First-principles data

Q: What does r2SCAN meta-GGA give for monoclinic Cu2Au2Ag [C2/c]?
A: The mean distance from Au to its 12 nearest neighbours is 2.779 Å and the mean distance from Cu to its 12 nearest neighbours is 2.773 Å.

Q: What does HSE06 hybrid DFT give for Ga5AlP2As4 [R3] (+2.4% uniaxial strain along [1-100]) (remark: without LO-TO splitting)?
A: The top optical phonon is 408 cm-1.

Q: What does SevenNet-l3i5 (machine-learned potential) give for orthorhombic InBiO4 [Cmmm] (remark: without LO-TO splitting)?
A: The top optical phonon is 601 cm-1.

Task: estimate the MACE-MPA-0 (machine-learned potential) result for anti-ReO3 Cu3N.
Answer: energy of formation 0.26 eV/atom
Measurements on Cu3N (Pm-3m) find a formation enthalpy of 74.4 kJ/mol, or 0.193 eV/atom (D0_9, 298.15 K).